With r²SCAN, we obtain for an In atom (bonded to 5 O; 2.68 Å from the defect) at interstitial H (charge +1; as a hydroxyl; nearest metals Zn at 2.4 Å, Zn at 2.4 Å, In at 2.7 Å, In at 2.7 Å and In at 2.7 Å) in a-InGaZnO4 (low density, 5.24 g/cc) (remark: such values missed their lab check, which had only other elements; a learned potential made the glass) a quadrupole coupling C_Q of ¹¹⁵In of 405 MHz and a field-gradient asymmetry η of 0.10.
With r²SCAN, we obtain for an In atom (neighbours O at 2.09, 2.10, 2.16, 2.18 and 2.25 Å; nearest metal In at 3.09 Å; 2.19 Å from the defect) at an O vacancy (charge +2; the missing O was bonded to 2 In and 1 Ga; nearest metals In at 2.2 Å, Ga at 2.9 Å, Zn at 3.2 Å, In at 3.4 Å and Ga at 3.8 Å) in amorphous oxide with a metal composition of In:Ga:Zn = 2:1:1 (remark: such values missed their lab check, which had only other elements; a learned potential made the glass) a quadrupole coupling C_Q of ¹¹⁵In of 278 MHz and a field-gradient asymmetry η of 0.21.
With r²SCAN, we obtain for an In atom (bonded to 6 O at 2.12 to 2.32 Å) in amorphous In-Ga-Zn oxide (In:Ga:Zn = 10:1:1) (defect-free, quenched sample 4) (remark: such values missed their lab check, which had only other elements; a learned potential made the glass) a quadrupole coupling C_Q of ¹¹⁵In of -94 MHz and a field-gradient asymmetry η of 0.60.
With LAK on r2SCAN geometries, we obtain for an In atom (bonded to 5 O; to 6 O without the defect; 2.51 Å from the defect) at an O vacancy holding one H (charge +1; as H on metal; the missing O was bonded to 1 In, 1 Ga and 2 Zn; nearest metals Zn at 1.8 Å, Zn at 2.1 Å, In at 2.5 Å, Ga at 2.9 Å and Zn at 3.4 Å) in amorphous In-Ga-Zn oxide (In:Ga:Zn = 4:2:3) (remark: such values missed their lab check, which had only other elements; a learned potential made the glass; the sign means little, as η is near 1) a quadrupole coupling C_Q of ¹¹⁵In of -165 MHz.
With r²SCAN, we obtain for an In atom (with a share of the trapped electrons; neighbours O at 2.11, 2.16, 2.20 and 2.42 Å; nearest metal In at 2.92 Å; 1.77 Å from the defect) at an O vacancy (charge 0; the missing O was bonded to 3 In and 1 Zn; nearest metals In at 1.7 Å, In at 1.8 Å, In at 2.7 Å, Zn at 2.7 Å and In at 3.6 Å) in amorphous oxide with a metal composition of In:Ga:Zn = 5:1:3 (remark: such values missed their lab check, which had only other elements; a learned potential made the glass; the sign means little, as η is near 1) a quadrupole coupling C_Q of ¹¹⁵In of 188 MHz and a field-gradient asymmetry η of 0.90.
With r²SCAN, we obtain for an In atom (bonded to 6 O at 2.13 to 2.27 Å) in amorphous oxide with a metal composition of In:Ga:Zn = 2:2:1 (pristine structure from quench run 7) (remark: such values missed their lab check, which had only other elements; a learned potential made the glass) a quadrupole coupling C_Q of ¹¹⁵In of 166 MHz and a field-gradient asymmetry η of 0.60.
Calculations on an In atom (bonded to 6 O; 3.69 Å from the defect) at an O vacancy holding two H (charge +2; as one H on metal and a hydroxyl; the missing O was bonded to 3 In; nearest metals In at 1.8 Å, In at 2.2 Å, In at 2.3 Å, In at 3.7 Å and In at 3.7 Å) in amorphous ternary oxide containing indium and gallium in a mole ratio of 3 to 1 with HSE06 on r2SCAN geometries (remark: such values missed their lab check, which had only other elements; a learned potential made the glass) yield a quadrupole coupling C_Q of ¹¹⁵In of -267 MHz.